Calculated properties

[RPBE ΔSCF on r²SCAN+rVV10 geometries] clean TiN(100) surface, surface Ti atom (bonded to 5 N, and to O of the adsorbate; 0.2 Å above the adsorbate-free surface's top heavy atom) beside intact adsorbed MeCHO, coverage 0.86 per nm² (remark: its lab check passed, but had no case like this): core-level Ti 2p3/2 binding-energy shift (relative to the substrate's own line) = 0.66 eV
[PBEsol ΔSCF on r²SCAN+rVV10 geometries] bare C54-phase TiSi2(001), surface Ti atom (bonded to 7 Si, and to O and C of the adsorbate; level with the adsorbate-free surface's top heavy atom; one of 2 alike) beside intact adsorbed W(CO)6, coverage 0.64 per nm² (remark: its lab check passed, but had no case like this; the thin slab distorts; the surface is metastable, as it has a lower form; at best metastable, as a reacted form is lower): core-level Ti 2p3/2 binding-energy shift (relative to the substrate's own line) = 0.63 eV